Computed values

compound & symmetry & system & functional & result \\
\hline
RbAlI$_{3}$ & P2$_{1}$/c, #14 & (110)-oriented surface & r²SCAN+rVV10 & surface energy 0.20 J m⁻² \\
Ti$_{2}$CN & R$\bar{3}$m, #166 & P$_{\mathrm{i}}$ & r2SCAN & volume occupied by a single inserted P atom 16.9 Å^3; change in total cell magnetisation on addition of one phosphorus atom 0.00 Bohr magnetons \\